First-principles data

PET-MAD-S 1.6 (machine-learned potential) gives H1 P1 Sr2 in P4/mmm, no. 123 (in the Sr2AsH lattice) a stiffness matrix element C44 of 14.24 GPa, a Poisson's ratio (Hill) of 0.206, a longitudinal acoustic velocity (polycrystalline average) of 4.530 km/s, a polycrystalline shear wave velocity of 2.757 km/s and a Debye temperature from elastic wave velocities of 305.1 K.
PET-MAD-S 1.6 (machine-learned potential) predicts that Hg1 N2 Sn1 in R3m, no. 160 has a stiffness matrix element C44 of 28.40 GPa, a Poisson's ratio (Hill) of 0.366, a longitudinal acoustic velocity (polycrystalline average) of 4.044 km/s, a polycrystalline shear wave velocity of 1.860 km/s and a Debye temperature from elastic wave velocities of 245.9 K.
EAM (force field) predicts that hcp Pd in P63/mmc, no. 194 has a stiffness matrix element C44 of 36.23 GPa.
MACE-MPA-0 (machine-learned potential) predicts that Te8 Ti1 W1 in P422, no. 89 has a stiffness matrix element C44 of 17.94 GPa.
PET-OMat-S (machine-learned potential) gives Ca2Cd2AlAs in P-6 a stiffness matrix element C44 of 33.12 GPa.
SevenNet-l3i5 (machine-learned potential) predicts that Hf3 N1 O4 Zr2 in R3m, no. 160 has a stiffness matrix element C44 of 64.23 GPa, a Poisson's ratio (Hill) of 0.411, a longitudinal acoustic velocity (polycrystalline average) of 5.580 km/s, a polycrystalline shear wave velocity of 2.170 km/s and a Debye temperature from elastic wave velocities of 317.5 K.
MACE-MPA-0+D3(BJ) (machine-learned potential) predicts that ordered Cs0.5Rb0.5PbCl3 in P4/mmm, no. 123 has a stiffness matrix element C44 of 5.19 GPa.
Stillinger-Weber (force field) predicts that Hg2 Se3 Zn1 in I-4m2, no. 119 has a stiffness matrix element C44 of 22.85 GPa, a Poisson's ratio (Hill) of 0.335, a longitudinal acoustic velocity (polycrystalline average) of 3.356 km/s, a polycrystalline shear wave velocity of 1.673 km/s and a Debye temperature from elastic wave velocities of 188.2 K.
SevenNet-0 (machine-learned potential) predicts that Al1 Cu4 Si1 in P-6m2, no. 187 has a stiffness matrix element C44 of 1.02 GPa.
SevenNet-l3i5 (machine-learned potential) predicts that Ga2 In1 Sc1 Se6 in P-3m1, no. 164 has a stiffness matrix element C44 of 3.58 GPa, a Poisson's ratio (Hill) of 0.320, a longitudinal acoustic velocity (polycrystalline average) of 2.711 km/s, a polycrystalline shear wave velocity of 1.395 km/s and a Debye temperature from elastic wave velocities of 156.5 K.
AM05 gives Cl3 Cs1 Ge1 in Pm-3m, no. 221 (in the CsGeBr3 lattice) a stiffness matrix element C44 of 9.69 GPa, a Poisson's ratio (Hill) of 0.202, a longitudinal acoustic velocity (polycrystalline average) of 2.968 km/s, a polycrystalline shear wave velocity of 1.814 km/s and a Debye temperature from elastic wave velocities of 184.8 K.
EAM (force field) gives Al2 Ti1 W1 in P4/mmm, no. 123 a stiffness matrix element C44 of 32.93 GPa, a Poisson's ratio (Hill) of 0.394, a longitudinal acoustic velocity (polycrystalline average) of 4.546 km/s, a polycrystalline shear wave velocity of 1.904 km/s and a Debye temperature from elastic wave velocities of 247.2 K.
EAM (force field) gives Co1 Ni3 in R-3m, no. 166 a stiffness matrix element C44 of 32.37 GPa, a Poisson's ratio (Hill) of 0.417, a longitudinal acoustic velocity (polycrystalline average) of 5.060 km/s, a polycrystalline shear wave velocity of 1.905 km/s and a Debye temperature from elastic wave velocities of 288.7 K.
Stillinger-Weber (force field) predicts that Hg3 S1 Se1 Te1 in P3m1, no. 156 has a stiffness matrix element C44 of 16.37 GPa, a Poisson's ratio (Hill) of 0.351, a longitudinal acoustic velocity (polycrystalline average) of 3.004 km/s, a polycrystalline shear wave velocity of 1.439 km/s and a Debye temperature from elastic wave velocities of 157.3 K.
PET-OMAD-S (machine-learned potential) predicts that B1 In1 Sb2 in P3m1, no. 156 has a stiffness matrix element C44 of 23.70 GPa, a Poisson's ratio (Hill) of 0.328, a HV (empirical estimate) of 3.277 GPa, a longitudinal acoustic velocity (polycrystalline average) of 3.723 km/s, a polycrystalline shear wave velocity of 1.883 km/s and a Debye temperature from elastic wave velocities of 214.8 K.
DFT-PBEsol gives B2 W0.5Mo0.5 a stiffness matrix element C44 of 128.8 GPa, a Poisson's ratio (Hill) of 0.297, a longitudinal acoustic velocity (polycrystalline average) of 5.748 km/s, a polycrystalline shear wave velocity of 3.090 km/s and a Debye temperature from elastic wave velocities of 411.7 K.